Computed values

We ran r²SCAN on Y2Ir5B2 (space group No. 166) and found that its colour CIELAB (L*) is 81, its colour CIELAB (a*) is -1, its colour CIELAB (b*) is 4 and its colour CIELAB (C*) is 4. We ran r²SCAN on Ca4LaS5 (space group No. 139) and found that its colour CIELAB (L*) is 38, its colour CIELAB (a*) is 0.00, its colour CIELAB (b*) is -8 and its colour CIELAB (C*) is 8. We ran r²SCAN on HfRhPt4 (space group No. 12) and found that its colour CIELAB (L*) is 82, its colour CIELAB (a*) is 3, its colour CIELAB (b*) is 5 and its colour CIELAB (C*) is 6. When La2AgGa3Al4 (space group P-4m2) is calculated with r²SCAN, the colour CIELAB (L*) is 81, the colour CIELAB (a*) is 0.00, the colour CIELAB (b*) is 2 and the colour CIELAB (C*) is 2. When MnRuSi2 (space group Pmma) is calculated with r²SCAN, the colour CIELAB (L*) is 72, the colour CIELAB (a*) is 1, the colour CIELAB (b*) is -2 and the colour CIELAB (C*) is 2. When Mg2Pt3Sn2 (space group No. 160) is calculated with r²SCAN, the colour CIELAB (L*) is 78, the colour CIELAB (a*) is 2, the colour CIELAB (b*) is 15 and the colour CIELAB (C*) is 15. When YNi2Al (space group No. 59) is calculated with r²SCAN, the colour CIELAB (L*) is 81, the colour CIELAB (a*) is 2, the colour CIELAB (b*) is 6 and the colour CIELAB (C*) is 6. When SrMgPdGa2 (space group No. 44) is calculated with r²SCAN, the colour CIELAB (L*) is 83, the colour CIELAB (a*) is -4, the colour CIELAB (b*) is 4 and the colour CIELAB (C*) is 5. When Mg5Si3 (space group No. 130) is calculated with r²SCAN, the colour CIELAB (L*) is 79, the colour CIELAB (a*) is 3, the colour CIELAB (b*) is -7 and the colour CIELAB (C*) is 7. We ran r²SCAN on Ag3Au (space group No. 139) and found that its colour CIELAB (L*) is 97, its colour CIELAB (a*) is -6, its colour CIELAB (b*) is 14 and its colour CIELAB (C*) is 15. We ran r²SCAN on Ti4AuSnN2 (space group No. 187) and found that its colour CIELAB (L*) is 80, its colour CIELAB (a*) is -3, its colour CIELAB (b*) is 4 and its colour CIELAB (C*) is 5. When Ba2TlIn (space group No. 38) is calculated with r²SCAN, the colour CIELAB (L*) is 80, the colour CIELAB (a*) is -2, the colour CIELAB (b*) is -1 and the colour CIELAB (C*) is 2.